gas-phase reaction InH2I → InHI + H | r2SCAN-D4//PBE0-D3(BJ) (remark: not checked against measurements) | bond dissociation enthalpy (BDE) at 298 K 272.1 kJ/mol
gas-phase reaction HfI → Hf + I | r2SCAN-D4//PBE0-D3(BJ) (remark: not checked against measurements; spin-orbit coupling is treated only roughly; the program warned about an electronic state) | bond dissociation enthalpy (BDE) at 298 K 311.7 kJ/mol
the gas-phase reaction Zn(nBu)Cl → ZnCl + nBu | CCSD(T)//PBE0-D3(BJ) (remark: the same calculation in ωB97M-V missed its lab check) | bond dissociation enthalpy (BDE) at 298 K 313.4 kJ/mol
the gas-phase reaction ZrCl(OH)3 → ZrCl(OH)2 + OH | ωB97M-V//PBE0-D3(BJ) (remark: not checked against measurements) | bond dissociation enthalpy (BDE) at 298 K 521.6 kJ/mol | ΔG<sub>r</sub> at 298 K and 1 bar 479 kJ/mol | ΔG<sub>r</sub> at 500 K and 1 bar 451 kJ/mol | ΔG<sub>r</sub> at 700 K and 1 bar 425 kJ/mol
gas-phase reaction SiCpMe3 → SiCpMe2 + Me | r2SCAN-D4//PBE0-D3(BJ) | bond dissociation enthalpy (BDE) at 298 K 354.2 kJ/mol
gas-phase reaction ZrF4(NCMe) → ZrF4 + MeCN, NCMe: acetonitrile | r2SCAN-D4//PBE0-D3(BJ) (remark: not checked against measurements) | bond dissociation enthalpy (BDE) at 298 K 70.4 kJ/mol
gas-phase reaction Mg(SH)2 → Mg(SH) + SH | ωB97M(2)//PBE0-D3(BJ) (remark: not checked against measurements) | bond dissociation enthalpy (BDE) at 298 K 338.7 kJ/mol
gas-phase reaction Hf(MeCp)Cl3 → Hf(MeCp)Cl2 + Cl | CCSD(T)//PBE0-D3(BJ) (remark: not checked against measurements) | bond dissociation enthalpy (BDE) at 298 K 486.7 kJ/mol
the gas-phase reaction Mo(CO)5(CNMe) → Mo(CO)5 + CNMe, CNMe: methyl isocyanide | ωB97M-V//PBE0-D3(BJ) (remark: this method missed its lab check) | bond dissociation enthalpy (BDE) at 298 K 171.2 kJ/mol | ΔG<sub>r</sub> at 298 K and 1 bar 125 kJ/mol | ΔG<sub>r</sub> at 500 K and 1 bar 91 kJ/mol | ΔG<sub>r</sub> at 700 K and 1 bar 57 kJ/mol
gas-phase reaction Al(nacnac)3 → Al(nacnac)2 + nacnac, nacnac: N,N'-dimethyl-2,4-pentanediiminato | PBE0-D3(BJ) (remark: not checked against measurements) | bond dissociation enthalpy (BDE) at 298 K 298.5 kJ/mol | molar reaction entropy Δ_rS_m at 298 K and 1 bar 279 J/(mol K)
gas-phase reaction Ru(acnac)2 → Ru(acnac) + acnac, acnac: 4-methylamino-3-penten-2-onato | r2SCAN-D4//PBE0-D3(BJ) (remark: not checked against measurements) | bond dissociation enthalpy (BDE) at 298 K 436.7 kJ/mol
gas-phase reaction B(SiMe3)Cl2 → BCl2 + SiMe3 | ωB97M-V//PBE0-D3(BJ) (remark: not checked against measurements) | bond dissociation enthalpy (BDE) at 298 K 383.0 kJ/mol | ΔG<sub>r</sub> at 298 K and 1 bar 335 kJ/mol | ΔG<sub>r</sub> at 500 K and 1 bar 301 kJ/mol | ΔG<sub>r</sub> at 700 K and 1 bar 267 kJ/mol
gas-phase reaction SbMe2(OH) → SbMe2 + OH | ωB97M-V//PBE0-D3(BJ) (remark: not checked against measurements) | bond dissociation enthalpy (BDE) at 298 K 345.7 kJ/mol | ΔG<sub>r</sub> at 298 K and 1 bar 302 kJ/mol | ΔG<sub>r</sub> at 500 K and 1 bar 272 kJ/mol | ΔG<sub>r</sub> at 700 K and 1 bar 243 kJ/mol
gas-phase reaction SiMe3(NEtMe) → SiMe3 + NEtMe | PBE0-D3(BJ) (remark: not checked against measurements) | bond dissociation enthalpy (BDE) at 298 K 371.4 kJ/mol | molar reaction entropy Δ_rS_m at 298 K and 1 bar 190 J/(mol K)
gas-phase reaction SnCl3I → SnCl3 + I | r2SCAN-D4//PBE0-D3(BJ) | bond dissociation enthalpy (BDE) at 298 K 225.1 kJ/mol
gas-phase reaction GaMe2(acac) → GaMe(acac) + Me, acac: acetylacetonato | PBE0-D3(BJ) (remark: not checked against measurements) | bond dissociation enthalpy (BDE) at 298 K 321.1 kJ/mol | molar reaction entropy Δ_rS_m at 298 K and 1 bar 163 J/(mol K)